Formula  System  Theory  Remark  Result
gas-phase dissociative ionization e⁻ + B(vinyl)3 → B(vinyl)2 + C2H3⁺ + 2 e⁻  -  r2SCAN-D4//ωB97X-D3(BJ)  not checked against measurements  thermochemical threshold energy at 0 K 12.80 eV
AlN (wurtzite), Zn content 4.17% and Sn content 4.17% of cation sites  σ = 0, single SQS configuration, Al44Zn2Sn2N48  HSE06  the same calculation in r2SCAN+rVV10 missed its lab check  optical permittivity perpendicular to c 4.27; optical permittivity along c 4.46
SiH2SiH2* → 2 SiH2* on Si-terminated NiSi2(111)  -  harmonic transition-state theory on optB88-vdW//rev-vdW-DF2  the same calculation in rev-vdW-DF2 missed its lab check on barriers  log10 of the forward rate constant in s⁻¹ (200 °C) 0.5; log10 of the forward rate constant in s⁻¹ (300 °C) 2.6; log10 of the forward rate constant in s⁻¹ (400 °C) 4.1; log10 of the backward rate constant in s⁻¹ (300 °C, per site at unit coverages) 7.2
amorphous SiO2 surface with Si-CH3 species at an areal density of 4.1 nm⁻²  surface Si atom (bonded to 3 O, and to C of the adsorbate; 1.9 Å below the adsorbate-free surface's top heavy atom) beside reacted 3-hexyne (turned into C7H13 (with CH3 from the slab, on Si)), θ = 0.69 nm⁻²  r2SCAN+rVV10  one small patch, and a learned potential made the glass; other products may be lower  shortest bond length Si-O 1.62 Å; longest bond length Si-O 1.66 Å; bond length Si-C (to the adsorbate) 1.84 Å